compound & symmetry & functional & largest longitudinal piezoelectric stress constant [C m⁻²] & max. longitudinal piezo coefficient d [pC/N] & largest shear piezoelectric modulus d [pC/N] & magnitude of the piezoelectric charge constant under hydrostatic pressure [pC/N] & effective g33 along the optimum direction [mV m/N] & largest squared electromechanical coupling coefficient for thickness vibration [%] \\
\hline
CaLaCrMoO6 & Pc, #7 & r2SCAN+U and HSE06 & 0.17 & 1.7 & 2.6 & 0.4 & 10.0 & 0.1 \\